Calculated properties

Formula, Case, Method, Remark, Result
p(2×2) asymmetric-dimer reconstruction of clean Si(100), "B atom (in B2H6; bonded to 4 H) of reacted B2H6 (rearranged), adsorbed at an areal density of 0.85/nm²", r²SCAN ΔSCF on r²SCAN+rVV10 geometries, "its lab check passed, but had no case like this; other products may be lower", "core-level B 1s binding energy (from the vacuum level of the adsorbate-free surface, calibrated to one measured line) 194.24 eV"
adsorbate-free W(110), "surface W atom (bonded to 10 W, and to F of the adsorbate; level with the adsorbate-free surface's top heavy atom; one of 8 alike) beside reacted MoF6 (split into F4Mo (on W) and 2 × F (on W)), adsorbed at an areal density of 0.88/nm²", PBEsol ΔSCF on r²SCAN+rVV10 geometries, "its lab check passed, but had no case like this; other products may be lower", "core-level W 4f7/2 binding energy (from the Fermi level, calibrated to one measured line) 31.43 eV; core-level W 4f7/2 binding-energy shift (relative to the substrate's own line) 0.03 eV"
"indium zinc oxide (amorphous, 1 In per 1 Zn)", "In atom (bonded to 5 O and 1 H; to 6 O without the defect; 2.02 Å from the defect) at an O vacancy holding two H (charge 0; as two H on metals; the missing O was bonded to 3 In and 1 Zn; nearest metals Zn at 1.9 Å, In at 2.1 Å, In at 2.2 Å, In at 2.7 Å and Zn at 3.2 Å)", LAK on r²SCAN geometries, "such values missed their lab check, which had only other elements; a learned potential made the glass", quadrupole coupling C_Q of ¹¹⁵In -139 MHz
CHCHC* → CHC* + CH* on Si-terminated PtSi(011) (lattice parameters b < a < c), -, harmonic transition-state theory on RPBE//rev-vdW-DF2, the surface itself rearranges, "log10 of the backward rate constant in s⁻¹ (300 °C, per site at unit coverages) -0.2"